{"formula": "SSe₂TeW₂", "sg": "P3m1, #156", "case": "P3m1 atomic arrangement with 9% mixed pairs", "xc": "r2SCAN+D3(BJ)", "remark": "doubtful: a label or description may not fit the structure that was computed", "energy per atom referenced to the P3m1-ordered phase with 22% unlike pairs [meV/atom]": -4.350}